rhombohedral CdSnAg$_{2}$Cl$_{6}$ (space group R3) by DFT (r2SCAN) (remark: doubtful) => mean electron effective mass 0.70 m_e
orthorhombic MgSrBaAs$_{2}$ (space group Cmc2$_{1}$), 1 GPa by DFT (r2SCAN) => static dielectric constant 14.8
MnHfF6 (space group R-3) by AM05 => computed band gap 2.77 eV
rhombohedral PtNa$_{2}$Br$_{6}$ (space group R-3) by DD-r2SCANH => computed band gap 3.35 eV